First-principles data

formula	space group	functional	highest zone-centre vibration of the computed cell [cm⁻¹]
LuO4Ta	I41/a	DFT-PBEsol	797.4